Simulation summary

Calculations on Sc3YC2Se2 [P3m1] with r²SCAN yield a density of electronic states g(E) within roughly 0.2 eV on either side of the Fermi level of 0.044 states/eV per atom.

With optPBE-vdW, we obtain for ZrRuNiZn [Pmmm] a density of electronic states g(E) within roughly 0.2 eV on either side of the Fermi level of 0.215 states/eV per atom and a mean carrier speed at the Fermi energy of 4.506 10⁵ m/s.